According to SevenNet-0 (machine-learned potential), Al₂SnS (space group I4̄2d) has a ΔEf of -0.3 eV atom⁻¹.